First-principles data

Pb3CdSe4 (I4/mmm, no. 139); DFT (PBEsol); elastic constant C44 16.63 GPa; Poisson's ratio (Hill average) 0.286; longitudinal speed of sound in a polycrystal 3.392 km/s; transverse speed of sound in a polycrystal 1.857 km/s; elastic Debye temperature 205.5 K
UNiP2 (P4/nmm, no. 129); PET-OMat-S (machine-learned potential); elastic constant C44 84.94 GPa; Poisson's ratio (Hill average) 0.267; longitudinal speed of sound in a polycrystal 4.983 km/s; transverse speed of sound in a polycrystal 2.808 km/s; elastic Debye temperature 370.5 K
V5W3 (P4/mmm, no. 123); PET-OMAD-S (machine-learned potential); elastic constant C44 27.80 GPa; Poisson's ratio (Hill average) 0.408; longitudinal speed of sound in a polycrystal 4.716 km/s; transverse speed of sound in a polycrystal 1.859 km/s; elastic Debye temperature 260.7 K
CsLaPb2O6 (P4/mmm, no. 123); SevenNet-0 (machine-learned potential); elastic constant C44 45.08 GPa; Poisson's ratio (Hill average) 0.276; longitudinal speed of sound in a polycrystal 4.694 km/s; transverse speed of sound in a polycrystal 2.610 km/s; elastic Debye temperature 342.4 K